Calculated properties

Compound & System & Theory & Shortest bond of N (at its best place at the wall) [Å] & Bader charge of N (at its best place at the wall) [e] & Shortest bond of N (in its preferred domain) [Å] & Bader charge of N (in its preferred domain) [e] \\
\hline
substitutional nitrogen at the O site in the 180° polarization domain wall lying on (010) in Pca2_1 Hf$_{0.5}$Zr$_{0.5}$O$_2$ & with the tetragonal pattern kept and the polar layers in register, cations ordered in planes that alternate along c, at +1% biaxial strain across the polar axis, charge -1, defect at (0.25, 0.75, 0.25) of the non-polar parent's cell, 3-fold O site, one defect per 53 Å² of wall & r2SCAN+rVV10 & 2.06 & -1.74 & 2.00 & -1.66 \\